a single W adatom at a close-packed step of Rh(100) was studied in r2SCAN+rVV10 (remark: this method missed its lab check on metal adatoms; the adatom is metastable, as it's lower once it enters or rearranges the surface; the program warned about an electronic state; the slab's magnetism may be an artefact), where its E_ads(step foot) relative to the gas-phase atom (negative = exothermic) equals -7.951 eV.
Within RPBE, a single Hf atom adsorbed at a close-packed step of W(110) (remark: the same calculation in r2SCAN+rVV10 missed its lab check on metal adatoms) is found to have an E_ads(step foot) relative to the gas-phase atom (negative = exothermic) of -6.675 eV.